DFT (LDA) gives neutral Cr_Si in A15 Cr3Si (Si-rich case, periodic cell with 32 atoms) (remark: doubtful: it includes the strain energy of another functional's geometry) a formation enthalpy of 2.82 eV.
DFT-PBEsol gives neutral V_Ni in lithium aluminum nickel selenide LiAlNi4Se8 [No. 119] (28-atom cell, chemical potentials of the pure elements) a formation enthalpy of 1.80 eV.
MACE-MPA-0 (machine-learned potential) gives neutral V_As (site 1 of 2) in In4NPAs2 [No. 160] (32-atom cell, chemical potentials of the pure elements) a formation enthalpy of 1.40 eV.
DFT-PBEsol predicts that neutral V_Sb in Ga4P2AsSb [No. 82] (32-atom cell, chemical potentials of the pure elements) has a formation enthalpy of 2.79 eV.